Calculated properties

We ran rev-vdW-DF2 on the band of the bend of HfH bonded to five C, N and O (mixed with the torsion of OH bonded to Si; one mode per cell) at the reacting site after the step O-Hf(C5H5)(NMe2)2* → O-HfH(C5H5)(NMe2)* + MeN=CH2 (earlier: HfCp(NMe2)3 binds at O-H and loses NMe2 as HNMe2) on α-cristobalite SiO2(101) with 4.9 single silanols per nm² (1.6 nm² cell) (remark: such values missed their lab check in r2SCAN+rVV10; the product may have lower forms) and found that its harmonic wavenumber is 743 cm^-1.
We ran HSE06 at r2SCAN's lattice on N at a substitutional site complexed with B at a substitutional site in c-silicon (charge 0, C3v symmetry, local vibrational mode: the 2nd highest of 2, 2-fold degenerate) and found that its harmonic mode frequency ω (64-site supercell, Brillouin zone sampled at one point) is 668 cm^-1.